{"formula": "polar Pca2₁ phase of HfO2 with 75 cat.% Zr", "case": "stress-free, one quasi-random Zr24Hf8O64 cell", "xc": "HSE06 on r²SCAN+rVV10 geometries", "calculated band gap (counting any defect levels) [eV]": 5.61}
{"formula": "amorphous InGaZnO4 of low density (4.75 g/cm³)", "case": "H atom (neighbours Ga at 1.63 Å (which has 3 O), In at 1.89 Å (4 O); nearest O at 2.72 and 2.76 Å) at an O vacancy holding one H (charge 0; as H on metal; the missing O was bonded to 2 In and 1 Ga; nearest metals Ga at 1.7 Å, In at 1.9 Å, Ga at 3.3 Å, In at 3.4 Å and Zn at 3.7 Å)", "xc": "LAK on r²SCAN geometries", "remark": "a learned potential made the glass; this form is never the stable one in HSE06", "net s spin on the atom (in its PAW sphere) [electrons]": 0.002}
{"formula": "ZnEt2 adsorbed on 4H-SiC(0001), with one OH on each top Si atom", "case": "coverage 0.56 per nm², intact", "xc": "r²SCAN+rVV10", "remark": "an idealized termination", "deformation energy of the surface [eV]": 0.01, "deformation energy of the adsorbate [eV]": 0.01, "interaction energy of the deformed adsorbate and surface [eV]": -0.53, "nonlocal dispersion term of the adsorption energy [eV]": -0.34}
{"formula": "a-Ga2O3", "case": "O atom (bonded to 3 Ga; 3.86 Å from the defect) at an O vacancy (charge 0; the missing O was bonded to 4 Ga; nearest metals Ga at 1.4 Å, Ga at 2.0 Å, Ga at 2.1 Å, Ga at 2.2 Å and Ga at 3.4 Å)", "xc": "DFT-r2SCAN", "remark": "not checked against measurements; a learned potential made the glass; with the core hole its sign may differ", "initial-state O 1s binding-energy shift (relative to its element's mean in the defect-free film) [eV]": -0.47, "initial-state O 1s binding-energy shift (relative to the same atom without the defect) [eV]": -0.10}
{"formula": "phosphosilicate glass (PSG) with P:Si = 1:8 (Si32P4O74 model)", "case": "one NH3 molecule, at one cell's bottleneck, in a ring of 8 Si and 8 O atoms, centred 1.89 Å from the nearest atom of the undisturbed glass, closest contact H to O 1.95 Å", "xc": "rev-vdW-DF2 on r²SCAN+rVV10 geometries", "remark": "not checked against measurements; the glass is a bond-switching model; a lower path may be missing", "barrier to permeation (highest point of the easiest path through the glass, relative to the free gas) [eV]": 0.61, "barrier to diffusion (highest point of the easiest path through the glass, relative to the lowest site) [eV]": 1.33}
{"formula": "PF3* on Al/Rh-terminated RhAl(110)", "case": "1.01 nm² cell", "xc": "r²SCAN+rVV10//rev-vdW-DF2", "remark": "not checked against measurements; a forced packing, past saturation", "mean adsorption energy per adsorbate (negative if bound) (6.9 per nm²) [eV]": -1.16, "mean adsorption energy per adsorbate (negative if bound) (7.9 per nm²) [eV]": -0.30}
{"formula": "elementary step cyclo-C6* → open-chain C6* over Si-terminated CoSi2(111)", "case": "chain-C6: a chain of bare carbon atoms, ring-C6: a ring of bare carbon atoms", "xc": "harmonic transition-state theory on optB88-vdW//rev-vdW-DF2", "remark": "the same calculation in rev-vdW-DF2 missed its lab check on barriers; the surface itself rearranges", "log10 of the backward rate constant in s⁻¹ (300 °C)": -5.6}
{"formula": "interstitial C at the Σ5 (310)[001] symmetric tilt grain boundary in θ-CuAl2", "case": "one solute atom per 0.91 nm²", "xc": "RPBE", "remark": "not checked against measurements", "Rice-Wang change in the work of separation per solute atom (negative if embrittling) (solute at its most stable site on either fracture surface) [eV]": -0.24}
{"formula": "the gas-phase dissociation GaMe(OH2) → GaMe + H2O", "xc": "r²SCAN-D4//ωB97X-D3(BJ)", "remark": "not checked against measurements", "bond dissociation energy at 0 K [eV]": 0.24}
{"formula": "extra La atom in amorphous SiO2 with one OH group per six Si", "case": "charge +1, mean over cells", "xc": "r²SCAN+rVV10 on r²SCAN geometries", "remark": "not checked against measurements; the glass is a bond-switching model; a saddle is unconfirmed; a lower path may be missing", "barrier to migrate 10 Å from its lowest site [eV]": 5.28}
{"formula": "o-ZrO2 (Pca2₁, polar)", "case": "stress-free, uniform polarization reversal with the polar and spacer layers swapping roles", "xc": "DFT-r2SCAN", "remark": "the same calculation in r2SCAN+rVV10 missed its lab check; another path to the same state is lower; real films switch at far lower fields", "intrinsic coercive field from the path's steepest slope (forward) [MV/cm]": 13.7, "intrinsic coercive field from the path's steepest slope (backward) [MV/cm]": 13.8}
{"formula": "bare (110)-oriented molybdenum surface", "case": "surface Mo atom (bonded to 10 Mo, and to As of the adsorbate; level with the adsorbate-free surface's top heavy atom; one of 2 alike) beside reacted AsH3 (split into As (on Mo) and 3 × H (on Mo)), coverage 0.89 per nm²", "xc": "r²SCAN on r²SCAN+rVV10 geometries", "remark": "other products may be lower", "Bader charge of Mo (ground state) [e]": 0.10, "Bader charge of Mo (with the core hole, counting its charge) [e]": -0.37, "range of the initial-state Mo 3d5/2 shifts over the like atoms (highest less lowest) [eV]": 0.11}
{"formula": "one Bi atom on free-standing pristine monolayer 1T-PtS2", "case": "where it lands, in a periodic sheet of 48 atoms", "xc": "r²SCAN+rVV10", "highest filled level relative to the vacuum (on the atom's side) [eV]": -5.40, "lowest empty level relative to the vacuum (on the atom's side) [eV]": -4.75}
{"formula": "SiHF2(SiH3) + H2O2 → H2O + SiF2(OH)(SiH3) (in water)", "case": "undissociated molecules at 1 mol/L in pure water, no explicit solvent", "xc": "LC-ωPBE-D3(BJ)/SMD//B3LYP-D4", "remark": "checked against only a few measurements", "Gibbs energy of reaction at 25 °C [kJ/mol]": -455.2}
{"formula": "OH on Se's site in free-standing monolayer 1T-SnSe2", "xc": "DFT-HSE06", "most stable charge with Fermi level in mid gap [e]": 1, "highest stable charge [e]": 1, "lowest stable charge [e]": 0.00}
{"formula": "gaseous SiHBr3", "case": "name: tribromosilane", "xc": "B2GP-PLYP-D3(BJ)//ωB97X-D3(BJ)", "vertical ionization energy [eV]": 10.62, "adiabatic ionization energy [eV]": 10.28}
{"formula": "dried amorphous SiO2 substrate with exposed, strained silicon sites and 1.4 × 10¹⁴ free OH groups per cm²", "case": "C atom (in C4H10Ga; bonded to 2 H, C and Ga; one of 2 alike) of reacted GaEt3 (split into C4H10Ga (on O) and C2H5 (on Si)), coverage 0.69 per nm²", "xc": "r²SCAN ΔSCF on r²SCAN+rVV10 geometries", "remark": "not checked against measurements; one small patch, and a learned potential made the glass; the surface is metastable, as it has a lower form; other products may be lower", "core-level C 1s binding-energy shift (relative to C bonded to 2 H, C and Ga in gaseous GaEt3) [eV]": 0.07, "initial-state part of the C 1s shift (relative to C bonded to 2 H, C and Ga in gaseous GaEt3) [eV]": 0.78, "final-state (screening) part of the C 1s shift (relative to C bonded to 2 H, C and Ga in gaseous GaEt3) [eV]": -0.71}
{"formula": "isolated neutral Kr–Ba diatomic system", "case": "lowest electronic state found, head-on collision, by centre-of-mass energy", "xc": "scalar-relativistic ωB97M-V", "remark": "not checked against measurements", "distance of closest approach (at 1 eV) [Å]": 2.714, "distance of closest approach (at 3 eV) [Å]": 2.372, "distance of closest approach (at 10 eV) [Å]": 1.998, "distance of closest approach (at 30 eV) [Å]": 1.653, "distance of closest approach (at 100 eV) [Å]": 1.280, "distance of closest approach (at 300 eV) [Å]": 0.965}
{"formula": "otherwise H-terminated Si(001)-2×1", "case": "band of the rock of CH3 bonded to Si (mixed with the wag of SiH2 bonded to C and Ge; the higher in wavenumber of 2 such; 2 modes per cell) at the reacting site after the step SiH3CH3(g) → SiH2CH3* + H* (at the two atoms of one dimer (bare Ge and bare Ge)), 2.4 nm² cell", "xc": "r²SCAN+rVV10", "remark": "the product may have lower forms", "harmonic wavenumber of the band's lowest mode [cm-1]": 860, "harmonic wavenumber of the band's highest mode [cm-1]": 882}
{"formula": "bare monoclinic HfO2(-111)", "case": "reaction MoCl5 → MoCl4* + Cl* (dissociative adsorption), 1.31 nm² cell", "xc": "transition-state theory on HSE06-D3(BJ)//r²SCAN+rVV10", "remark": "r2SCAN+rVV10 missed its lab check on barriers", "log10 of the rate constant of crossing the barrier in s⁻¹ (from the adsorbed state, 100 °C)": 10.3, "log10 of the rate constant of crossing the barrier in s⁻¹ (from the adsorbed state, 200 °C)": 10.8, "log10 of the rate constant of crossing the barrier in s⁻¹ (from the adsorbed state, 300 °C)": 11.0, "log10 of the rate constant of crossing the barrier in s⁻¹ (from the adsorbed state, 400 °C)": 11.3}
{"formula": "reaction MeCpH* → (MeCp)* + H* on Pt(111)", "case": "MeCpH: 1-methylcyclopentadiene", "xc": "r²SCAN+rVV10//rev-vdW-DF2", "remark": "the same calculation in rev-vdW-DF2 missed its lab check", "activation barrier from the adsorbed reactant [eV]": 0.75, "energy of the transition state relative to the gas-phase reactant [eV]": -2.15}
{"formula": "zinc-blende AlP", "sg": "F-43m", "case": "Na on Al's site, charge -2, no free-carrier scattering, 1e20 defects/cm³, 300 K, relaxation-time approximation", "xc": "PBEsol (partly with r²SCAN force constants) + T-matrix and Boltzmann transport", "remark": "the same calculation in r2SCAN missed its lab check on dopants that give free carriers; the defect's scattering is probably a little low", "phonon frequency (below which 50% of the heat is carried) [THz]": 2.5, "phonon mean free path (below which 50% of the heat is carried) [nm]": 140}
{"formula": "Ru (0001), bare", "case": "reaction Ru(acac)2(CO)2 → Ru(acac)(CO)2* + acac* (Ru(acac)2(CO)2 = bis(acetylacetonato)dicarbonylruthenium) at a full inhibitor layer of (dimethylamino)trimethylsilane (bound by SiMe3(NMe2) → SiC5H14N* + ½ H2; 1.9 per nm²), 1.57 nm² cell", "xc": "r²SCAN+rVV10", "remark": "not checked against measurements; from a constrained structure, not a true saddle; the inhibitors move aside, over an unknown barrier", "transition-state energy (relative to the separated reactants) [eV]": -0.38, "activation barrier (from the adsorbed state) [eV]": 1.13, "shift of the transition-state energy by the inhibitor (inhibited less uninhibited surface, each at its best site) [eV]": 3.11}
{"formula": "NH2/NH-terminated β-Si3N4(0001) (6.0 NH2 nm⁻², 6.0 NH nm⁻²)", "case": "reaction N-H* + Hf(NEtMe)4 → N-Hf(NEtMe)3* + HNEtMe (first ligand exchange), 1.50 nm² cell", "xc": "r²SCAN+rVV10", "remark": "this method missed its lab check on barriers", "activation barrier (from the adsorbed state) [eV]": 0.87, "transition-state energy (relative to the separated reactants) [eV]": -0.11, "reverse barrier (from the adsorbed products) [eV]": 0.38}